Simulation summary

We ran r2SCAN meta-GGA on the (100) HfNb$_{4}$N$_{5}$ surface (I4/m, No. 87) (10.5 Å thin film) and found that its surface formation energy is 1.91 J m-2.

When V$_\text{Ga}^{×}$ (site 1 of 2) in Ga$_{2}$Al$_{3}$BAs$_{6}$ (Pm, No. 6) (supercell size: 24 atoms, reference: pure elements) is calculated with MS-PBEl (remark: doubtful: it includes the strain energy of another functional's geometry), the energy of formation is 2.40 eV.